First-principles data

Within r2SCAN with HSE06 band edges, V$_{3}$Sn on top of ZnO(10$\bar{1}$0) (remark: this method failed its lab check) is found to have an n-type SBH of -0.26 eV and a p-type SBH of 2.76 eV.
TiB2 on N-terminated diamond(001) was studied in r2SCAN with HSE06 band edges (remark: this method failed its lab check), where its n-type SBH equals 3.45 eV and its p-type SBH equals 1.84 eV.
the cubic LaMg(110)/perovskite LaLuO$_{3}$(100) contact was studied in r2SCAN+rVV10 with HSE06 band edges (remark: this method failed a lab check: a barrier's change between two metals on one substrate), where its n-type SBH equals 1.79 eV and its p-type SBH equals 4.77 eV.
CuPd(110) on Al2O3(01−12) (corundum structure) was studied in r2SCAN+rVV10 with HSE06 band edges, where its n-type SBH equals 4.45 eV.